titanium disilicide [Fm-3m, no. 225] by rSCAN -> calculated E_gap 0.00 eV [measured: TiSi2 (face-centred orthorhombic, Fddd): band gap = 0 eV (a metal, no gap)]
Ni2GeSi [Cm, no. 8] by PET-OMat-S (machine-learned potential) (remark: without LO-TO splitting) -> ω_max(Γ) 374 1/cm
2H-copper gallium oxide [P6_3/mmc, no. 194], under biaxial strain of +2% in the (0001) plane by HSEsol -> calculated E_gap 2.27 eV [measured: unstrained CuGaO2 (delafossite): optical gap = 3.6 eV (direct absorption edge)]
intermetallic YSc [P-6m2, no. 187], under biaxial strain of -2.4% in the (0001) plane by PBE -> electronic DOS in a window of about ±0.2 eV centered on the Fermi energy 2.024 states/eV per atom, mean carrier speed at the Fermi energy 2.173 10⁵ m/s, E_strain 10.52 meV/atom, mean in-plane stress (negative in compression) -2.520 GPa
HfSSe [P3m1, no. 156], under uniaxial strain of +4.5% in the [0001] direction, other dimensions fixed by optB88-vdW (remark: without LO-TO splitting) -> ω_max(Γ) 291 1/cm
ZnWF6 [R-3] by PW91 -> ΔEf -2.26 eV per atom
scandium rhenium tin carbide (ScRe5Sn2C2) [I4/mmm, no. 139] by PBEsol -> calculated E_gap 0.00 eV
cesium thallium titanium chloride (CsTlTiCl6) [P3m1, no. 156] by PBE -> incompressibility 7 GPa
Mg5S4Se [R3m, no. 160] by PBEsol -> average electron effective mass 0.24 m_e
beta-diniobium nitride [P-31m, no. 162] by PBEsol -> electronic DOS in a window of about ±0.2 eV centered on the Fermi energy 0.392 states/eV per atom
MnCo2Ge [Fm-3m] by r2SCAN -> average volume per atom 11.5 A^3/atom
strontium aluminum hafnium oxide (SrAl2HfO6) [P4/mmm, no. 123] by r2SCAN -> ΔEf -3.26 eV per atom
indium gallium aluminum oxide (In2GaAlO6) [R3, no. 146], uniaxial strain ε = +3% along [0001] by MACE-MPA-0+D3(BJ) (machine-learned potential) -> average volume per atom 11.0 A^3/atom
copper cadmium vanadium oxide (CuCdVO4) [Cmcm, no. 63] by r2SCAN -> calculated band gap on the k-point mesh, which may exceed the true gap (0 if below 0.1 eV) 1.15 eV
gallium indium nitride (GaInN2) [P3m1, no. 156] by SCAN -> average volume per atom 13.4 A^3/atom
VSn2S3Se3 [P3m1, no. 156] by PBE+D3(BJ) -> average volume per atom 21.9 A^3/atom